First-principles data

According to rev-vdW-DF2, CH3CHOH adsorbed on CO-precovered Ir(111) with 7.8 CO per nm² (slab area 1.03 × 10⁻¹⁴ cm² per cell) (remark: the layer rearranges into a higher form than its reference, and a lower one may exist) has a shortest bond from adsorbate C to surface Ir of 2.12 Å, a shortest bond from adsorbate O to surface Ir of 2.23 Å, a longest C-H bond length within the adsorbate of 1.10 Å, a C-C bond length within the adsorbate of 1.51 Å, a C-O bond length within the adsorbate of 1.49 Å and a O-H bond length within the adsorbate of 0.98 Å.